## hydroxylated monoclinic HfO2(001), with 7.6 bridging OH per nm², then modified (added HF: 5.7 per nm²), recoil ejection of HfF from the surface, kick along the outward normal to the group HfF as a whole, which has 5 Hf-O and 1 Hf-F bonds to the surface and whose Hf lies 1.93 Å below the highest atom, 1.06 nm² cell at 0 K, one trajectory after a recoil of 13.02 eV, the departing fragment being the kicked atoms with any ligands that hung on them, less any that have broken away
r2SCAN molecular dynamics results
remark: may be off, as the trajectory didn't conserve energy well
KE_⊥ of the departing fragment at 200.8 fs: 0.77 eV
KE_⊥ of the departing fragment at 263.8 fs: 0.53 eV
KE_⊥ of the departing fragment at 347.6 fs: 0.28 eV
KE_⊥ of the departing fragment at 435.7 fs: 0.33 eV
KE_⊥ of the departing fragment at 515.44 fs: 0.39 eV

## fluorine-modified wurtzite ZnO(10-10) (formerly bare, O substituted by 2 F, 0.7 per nm²), recoil ejection of Zn from the surface, kick along the outward normal to the Zn atom, which has 2 Zn-O and 2 Zn-F bonds to the surface and lies 1.36 Å below the highest atom, 1.34 nm² cell at 0 K, one trajectory after a recoil of 9.324 eV, the departing fragment being the kicked atoms with any ligands that hung on them, less any that have broken away
r2SCAN molecular dynamics results
KE_⊥ of the departing fragment at 117.8 fs: 1.71 eV
KE_⊥ of the departing fragment at 144.04 fs: 0.82 eV

## OH-terminated a-SiO2, reconstructed, then dosed with HF at 0.7 nm⁻², recoil ejection of SiF(OH) from the surface, outward normal recoil of the entire SiF(OH) group, E = 15.68 eV (2 Si-O bonds to the substrate, Si depth 2.58 Å from the topmost atom), 1.45 nm² lateral cell, 0 K, 1 trajectory, ejected fragment = kicked atoms + ligands carried along − any that split off
r2SCAN molecular dynamics results
remark: a learned potential made the glass
KE_⊥ of the departing fragment at 154.25 fs: 0.49 eV
KE_⊥ of the departing fragment at 191.75 fs: 0.66 eV

## β-Si3N4(0001) with 6.0 NH2 and 6.0 NH per nm², then modified (NH2 replaced by Cl: 0.7 per nm²), recoil ejection of SiCl from the surface, outward normal recoil of the entire SiCl group, E = 37.37 eV (3 Si-N bonds to the substrate, Si depth 2.30 Å from the topmost atom), 1.50 nm² lateral cell, 0 K, 1 trajectory, ejected fragment = kicked atoms + ligands carried along − any that split off
r2SCAN molecular dynamics results
KE_⊥ of the departing fragment at 5.08 fs: 34.91 eV
KE_⊥ of the departing fragment at 10.23 fs: 30.44 eV
KE_⊥ of the departing fragment at 15.46 fs: 26.65 eV
KE_⊥ of the departing fragment at 21.62 fs: 23.91 eV
KE_⊥ of the departing fragment at 26.93 fs: 22.38 eV
KE_⊥ of the departing fragment at 33.24 fs: 20.56 eV

## initially bare α-Al2O3(0001), then modified (O replaced by 2 F: 7.3 per nm²), recoil ejection of AlF from the surface, kick along the outward normal to the group AlF as a whole, which has 1 Al-O and 2 Al-F bonds to the surface and whose Al lies 0.88 Å below the highest atom, 1.37 nm² cell at 0 K, one trajectory after a recoil of 8.51 eV, the departing fragment being the kicked atoms with any ligands that hung on them, less any that have broken away
r2SCAN molecular dynamics results
KE_⊥ of the departing fragment at 8.84 fs: 6.90 eV
KE_⊥ of the departing fragment at 19.64 fs: 4.46 eV
KE_⊥ of the departing fragment at 33.35 fs: 2.09 eV
KE_⊥ of the departing fragment at 54.24 fs: 1.06 eV
KE_⊥ of the departing fragment at 77.17 fs: 0.95 eV
KE_⊥ of the departing fragment at 112.55 fs: 0.37 eV